r2SCAN+rVV10 run on Ta(NtBu)(NEt2)3 adsorbed on amorphous Al2O3 with 7.2 F per nm², molecular adsorbate, areal density 0.45 nm⁻² (remark: not checked against measurements; one small patch, and a learned potential made the glass; the surface is metastable, as it has a lower form; a bond of the surface opens) finished: adsorption energy (negative if bound) = -2.33 eV
r2SCAN run on InAs (F-43m) with Cd on 3.12% of the In sites (5.6×10²⁰ cm⁻³), periodic array of neutral dopants, at the undoped r2SCAN+rVV10 lattice, no spin-orbit coupling (remark: the same calculation in HSE06 missed its lab check) finished: calculated Eg(doped) − Eg(undoped), taken between host-like band edges = 0.001 eV